Computed values

formula  space group  system  method  ¹⁷O isotropic hyperfine coupling constant [MHz]  ¹⁷O anisotropic hfi parameter (A∥ − a)/2 [MHz]  ¹⁷O quadrupole coupling constant [MHz]  spin density integrated over the atom's Voronoi cell [electrons]
alpha-quartz SiO2  P3221  B on Si's site next to B on Si's site, charge -1, spin 1/2, about C1 symmetry, nucleus: O with 1 B at 1.43 Å and 1 Si at 1.59 Å, 2.4 Å from the atom with the most spin  DD-PBE0 on HSE06 geometries  -5.36  -4.40  -6.60  0.021